Calculated properties

## hafnium-doped Zn2SnO4 (P4122) (Hf on 3.12% of Zn sites, 7.7 × 10²⁰ Hf atoms per cm³), periodic neutral doping, 6 O neighbour shell, cell fixed at the r2SCAN lattice of the undoped host
r2SCAN meta-GGA results
remark: not checked against measurements
change from spin-orbit coupling in the Fermi level's depth in the band (undoped host with as many electrons in rigid bands): 0.000 eV

## ferroelectric lithium metaniobate (space group R3c, No. 161), substitutional Se on the O site
HSE06 hybrid DFT results
remark: this charge state isn't settled
distance from the Se atom to its nearest neighbour, Li (charge -1): 2.26 Å
displacement of the Se atom from the lattice site (charge -1): 0.49 Å

## reaction Ni(CH2CHCH2)(Cp)* → Ni(CH2CHCH2)* + (Cp)* on Si-terminated NiSi2(111) precovered with 15.6 Ni per nm², lateral cell area: 1.15 nm²
optB88-vdW//rev-vdW-DF2 results
remark: the same calculation in rev-vdW-DF2 missed its lab check on clean surfaces' barriers; close to its periodic image, so may depend on the cell's size
activation barrier from the adsorbed reactant: 0.06 eV
energy of the transition state relative to the gas-phase reactant: -2.24 eV

## the transition state of the gas-phase protolysis Ti(OH)3F + H2O → Ti(OH)4 + HF, singlet path
ωB97X-D3(BJ) results
Ti-F distance (breaking bond): 2.24 Å
Ti-F Mayer bond order (breaking bond): 0.39
H-O distance (breaking bond): 1.20 Å
H-O Mayer bond order (breaking bond): 0.47
Ti-O distance (forming bond): 1.99 Å
Ti-O Mayer bond order (forming bond): 0.65

## outward H diffusion at TiSi(210) (Si/Ti termination), axes b < c < a, 1.0 H atoms/nm², from its most stable site 2.15 to 4.3 Å deep to that up to 2.15 Å deep
BEEF-vdW on rescaled rev-vdW-DF2 geometries results
remark: not checked against measurements
overall barrier (without zero-point energy): 0.65 eV

## α-cristobalite SiO2(101) slab with single (Q3) silanols at a coverage of 4.9 nm⁻², surface O atom (bonded to Si, and to Sb of the adsorbate; 0.4 Å below the adsorbate-free surface's top heavy atom) beside the adsorbed product of the step O-Sb(OEt)2* + H → O-Sb(OEt)(OCHMe)* + H2 (earlier: Sb(OEt)3 binds at O-H and loses OEt as EtOH), 0.61 nm⁻² coverage
r2SCAN ΔSCF on r2SCAN+rVV10 geometries results
remark: its lab check passed, but had no case like this; the product may have lower forms
initial-state part of the O 1s shift (relative to the substrate's own line): -0.30 eV

## bare SrO-terminated tetragonal SrTiO3(001) after adsorption of 5.0 HF per nm², removal of one surface atom as H2O(g), A = 1.21 nm² per surface cell
RPBE//r2SCAN+rVV10 results
remark: not checked against measurements; a rebuilt layer, which a real surface needn't reach; an upper bound
removal energy (at the easiest site found, with any ligands taken from the surface): 0.92 eV

## CH3NCH* → CH3N* + CH* on Al-terminated NiAl(100)
RPBE//rev-vdW-DF2 results
activation barrier from the adsorbed reactant: 1.15 eV

## monoclinic HfO2 (space group P21/c), Se on O's site, charge +1, spin 1/2, on the O site with 3 Hf at a mean 2.08 Å, about C1 symmetry, nucleus: Hf with 6 O at 2.04 to 2.27 Å and 1 Se at 2.52 Å, 2.52 Å from the atom with the most spin
r2SCAN on HSE06 geometries results
remark: this charge is never the stable one; the isotropic part lacks core polarization
isotropic ¹⁷⁷Hf hyperfine coupling a: 26.0 MHz
axial ¹⁷⁷Hf hyperfine coupling b (A∥ = a + 2b): 4.93 MHz

## isolated graphene monolayer, one impact of a neutral 25 eV Ar atom, incident along the normal, aimed at a point 0.1 Å from the highest C atom, on a line that passes 0.10 Å from C at the top and 1.36 Å from C at the top, slab at 0 K, at the moment of the greatest force on the projectile
r2SCAN+rVV10 on r2SCAN geometries results
remark: not checked against measurements; one trajectory, not a mean
potential energy (relative to the slab at rest and the projectile far away): 12.33 eV

## amorphous GeSe2, one He atom, at one cell's bottleneck, centred 2.31 Å from the nearest atom of the undisturbed glass, closest contact He to Se 2.67 Å
r2SCAN+rVV10 results
remark: a learned potential made the glass
length of the hop over the barrier: 4.5 Å
largest net move of an atom of the glass in the hop over the barrier: 1.9 Å
barrier of that single hop from its shallower side (at coarser settings): 0.24 eV
barrier of that single hop from its deeper side (at coarser settings): 0.45 eV

## reaction Si2Cl6* → 2 SiCl3* on Si-terminated CoSi2(111) precovered with 3.4 (Cp) per nm², lateral cell area: 1.49 nm²
rev-vdW-DF2 results
remark: this method missed its lab check on clean surfaces' barriers; the layer rearranges into a higher form than its reference, and a lower one may exist; the search may have missed a lower arrangement of the layer; the barrier may be too low, as DFT didn't follow the whole path; DFT didn't follow the whole path
activation barrier from the adsorbed reactant: 3.00 eV
energy of the transition state relative to the gas-phase reactant: 2.44 eV

## Zn+Ge co-substituted AlN in the zinc blende structure (cation site fractions: Zn 12.5%, Ge 12.5%), 0 GPa, Al36Zn6Ge6N48 quasirandom supercell, single configuration
HSE06 on r2SCAN+rVV10 geometries results
remark: not checked against measurements
highest filled level relative to the wurtzite phase's (aligned at the anions): -0.20 eV
lowest empty level relative to the wurtzite phase's (aligned at the anions): -0.11 eV

## non-crystalline In–Ga–Zn oxide with [In]:[Ga]:[Zn] = 2:1:2, In atom (neighbours O at 2.05, 2.08, 2.09 and 2.09 Å; nearest metal Zn at 3.15 Å; 4.49 Å from the defect) at an O vacancy with one H 3.6 Å away (charge 0; as H on metal; the missing O was bonded to 1 In, 1 Ga and 1 Zn; the metals nearest to the vacant site are In at 1.9 Å, In at 2.0 Å, In at 2.1 Å, In at 3.3 Å and In at 3.8 Å)
r2SCAN meta-GGA results
remark: a learned potential made the glass; this form is never the stable one in HSE06
net s spin on the atom (in its PAW sphere): 0.004 electrons
net p spin on the atom (in its PAW sphere): 0.002 electrons
net d spin on the atom (in its PAW sphere): 0.001 electrons

## freestanding ZrO2 membrane with (101) faces and 6 cation layers, derived from the tetragonal P42/nmc polymorph, both faces clean, 1 O vacancy and 2 substitutional In (Zr site, mid-film) per 45 Å² cell, (hkl) in the 3.6 × 3.6 × 5.2 Å setting
PBEsol on r2SCAN+rVV10 geometries results
remark: not checked against measurements; the doped film is only metastable; includes a rearrangement of a face
solution energy (taking up bixbyite In2O3 and giving off monoclinic ZrO2): 0.676 eV per In
magnitude of the change on doping in the vacuum-level step: 0.29 eV

## RuAl (space group Pm-3m), adsorbed atomic N on the (110) surface, unreconstructed, with the step along [1-11], on the vicinal (5 4 -1) surface with terraces 10.9 Å wide, one N per 10.3 Å of step
r2SCAN+rVV10 on rescaled PBEsol geometries results
remark: this method missed its lab check; run without spin, though a magnetic state may lie lower
binding energy to the step (from its best terrace site to its best step site, positive if it gathers at steps): 0.23 eV
change in the step energy per length (on moving the N from the terrace to the step): -22 meV/Å
log10 of the ratio of its best step site's occupancy to its best terrace site's (dilute Boltzmann estimate at 25 °C): 3.9
log10 of the ratio of its best step site's occupancy to its best terrace site's (dilute Boltzmann estimate at 200 °C): 2.5
log10 of the ratio of its best step site's occupancy to its best terrace site's (dilute Boltzmann estimate at 400 °C): 1.7

## monoclinic gallium sesquioxide, substitutional Li on the Ga site paired with substitutional Al on the Ga site, charge 0, spin 1, on the Ga site with 4 O at a mean 1.84 Å and the Ga site with 6 O at a mean 2.00 Å, about C1 symmetry, nucleus: Ga with 4 O at 1.81 to 1.90 Å, 4.69 Å from the atom with the most spin
r2SCAN on HSE06 geometries results
quadrupole coupling eQVzz/h of ⁶⁹Ga: -21.5 MHz
net spin on the atom (in its Voronoi cell): -0.007 electrons

## P42/nmc-phase ZrO2 whose cation sites are 12.5% Al and whose O sites are 3.12% vacant, the vacancies compensating the dopant, Zr28Al4O62 SQS supercell, one configuration, matched to the polar phase's (111) plane at 0% biaxial strain, own lowest-energy orientation
r2SCAN+rVV10 results
remark: the tetragonal cell is distorted, and is tetragonal only on average
volume per cation site: 33.24 Å³
mean in-plane stress (positive if tensile): 1.6 GPa

## Mo(110), with half a layer of O in threefold hollows (2×1), C atom (in C6H14N; bonded to 3 H and C; one of 4 alike) of the adsorbed product of the step SiH3(NiPr2) → SiH3* + NiPr2*, coverage 0.89 per nm²
r2SCAN+rVV10 results
remark: the product may have lower forms
shortest bond length C-H: 1.08 Å
longest bond length C-H: 1.09 Å
bond length C-C: 1.53 Å
height above the adsorbate-free surface's top heavy atom: 2.4 Å

## freestanding HfO2 membrane with (101) faces and 6 cation layers, derived from the tetragonal P42/nmc polymorph, indexed on a 3.6 × 3.6 × 5.2 Å cell, with 2 H2O taken up on each face, doped with 2 Gd for Hf and 1 O vacancy per 45 Å² cell, dopants in the second cation layer at the face with the lower vacuum level before doping
PBEsol on r2SCAN+rVV10 geometries results
remark: the same calculation in r2SCAN+rVV10 missed its lab check; the doped film is only metastable with the dopants in the middle
segregation energy from the film's middle (negative if favorable): 0.034 eV per Gd

## Ge(110), with one H on each top Ge atom, after adsorbing 8.8 H per nm², removal of one surface atom as GeH3(g), 1.36 nm² cell
RPBE//r2SCAN+rVV10 results
remark: not checked against measurements; a rebuilt layer, which a real surface needn't reach; an upper bound
removal energy (at the easiest site found, with any ligands taken from the surface): 2.00 eV

## reaction Ir(EtCp)(cod)* → Ir(cyclo[C(CHCH3)CHCHCHCH])(cod)* + H* on Ir(211) precovered with 1.1 (EtCp) per nm², 1.82 nm² cell, cod: 1,5-cyclooctadiene
optB88-vdW//rev-vdW-DF2 results
remark: the same calculation in rev-vdW-DF2 missed its lab check on clean surfaces' barriers; the layer rearranges into a higher form than its reference, and a lower one may exist; an adsorbate's ring lies on the surface, and has nearly left its metal; the search may have missed a lower arrangement of the layer
activation barrier from the adsorbed reactant: 0.83 eV

## a Si dangling bond (backed by three Si) near the interface of HfSiO4 on Si(001), 0.5 Å into the Si from interface 2, the lower (001) face of Si against HfSiO4, total charge 0, reaction: Si-H + H′2 → Si-H′ + HH′
r2SCAN meta-GGA results
remark: one path at one site in one model; the same calculation in HSE06 missed its lab check
energy of the initial state relative to the neutral passivated site alone and H2 in the gas: 0.16 eV
energy of the transition state relative to the neutral passivated site alone and H2 in the gas: 2.60 eV
energy of the final state relative to the neutral passivated site alone and H2 in the gas: 0.15 eV

## insertion reaction MoO2Br2 + SiHCl → MoO2(SiHBrCl)Br in the gas phase
PBE0-D3(BJ)//ωB97X-D3(BJ) results
remark: the same calculation in ωB97M-V missed its lab check on activation energies
transition-state enthalpy at 298 K (relative to the separated reactants, singlet path, step 2 of 2): -164.3 kJ/mol

## sphalerite-type cadmium(II) telluride, substitutional Sb on the Cd site
DD-RSH-CAM results
remark: a lower state may be missing
emission width at 300 K (hole capture at charge 0): 0.42 eV

## clean GaAs(110), reaction PH3(g) → PH2* + H* (dissociative adsorption; PH2 goes to the Ga atom and H to the N atom) at two bonded surface atoms (bare Ga and bare N), 1.35 nm² cell
ωB97M-V//r2SCAN+rVV10 results
remark: r2SCAN+rVV10 missed its lab check on barriers
activation barrier (from the adsorbed state): 1.17 eV
transition-state energy (relative to the separated reactants): 0.38 eV
reverse barrier: 2.06 eV

## a-In-Ga-O (cation ratio In:Ga = 1:5), O atom (bonded to 1 In and 2 Ga; 1.70 Å from the defect) at interstitial H (charge -1; as a hydroxyl; nearest metals Ga at 2.4 Å, In at 2.6 Å, Ga at 2.6 Å, Ga at 2.9 Å and In at 3.2 Å)
HSE06 on r2SCAN geometries results
remark: such values missed their lab check; a learned potential made the glass; metals trap two of the electrons, and in HSE06 such forms are almost never as stable as charge +1; includes a lasting rearrangement of the glass
quadrupole coupling C_Q of ¹⁷O: 4.64 MHz

## Si2H6* → SiH3SiH2* + H* on I-precovered, Si-terminated NbSi2(10-12) (5.2 I/nm²), lateral cell area: 1.53 nm²
rev-vdW-DF2 results
remark: not checked against measurements; the surface itself rearranges; an adsorbed state may be short-lived; the layer rearranges into a higher form than its reference, and a lower one may exist
reaction energy (each species adsorbed separately): -0.65 eV

## gas-phase dissociation Ge(OMe)4 → Ge(OMe)3 + OCH3
CCSD(T)//ωB97X-D3(BJ) results
remark: not checked against measurements
bond dissociation energy at 0 K: 4.07 eV

## wurtzite gallium mononitride (space group P63mc, No. 186), Ag interstitial defect, charge +1, atom: Ga with 4 N at 1.86 to 2.11 Å, 1 Ag at 2.29 Å and 3 Ga at 2.58 to 2.68 Å, part of the defect
HSE06 ΔSCF on r2SCAN geometries results
remark: such values missed their lab check, which had only other elements
core-level Ga 2p binding-energy shift (relative to the perfect crystal): 1.23 eV

## amorphous Zn2SiO4, reaction Si-O + NH3 → Si-NH2 + H-O of one molecule with one Si-O bond, at one 1.63 Å bond picked for a low transition state, with the attacked Si bonded to 4 O, and the leaving O to 1 Si and 2 Zn at angles of 112° and 141° to the bond, at the transition state
r2SCAN+rVV10 results
remark: a learned potential made the glass; other bonds change too; the attacked bond doesn't fully break
distance from the attacked Si to the leaving O: 1.67 Å
distance from the attacked Si to the molecule's N: 2.62 Å
distance from the molecule's N to the transferred H: 1.88 Å
distance from the leaving O to the transferred H: 1.00 Å

## 4H-carborundum (space group P63mc, No. 186), substitutional Mg on the Si site paired with substitutional Cl on the C site, 4H polytype, charge +1, on the C site with 4 Si at 1.89 Å and the Si site with 4 C at 1.89 to 1.90 Å, atom: C with 3 Si at 1.81 to 1.83 Å and 1 Mg at 2.01 Å, 2.0 Å from the defect
PBEsol ΔSCF on r2SCAN geometries results
remark: such values missed their lab check
core-level C 1s binding-energy shift (relative to the same site in the perfect crystal): -0.84 eV
core-level C 1s binding-energy shift (relative to the mean over C's sites in the perfect crystal): -0.81 eV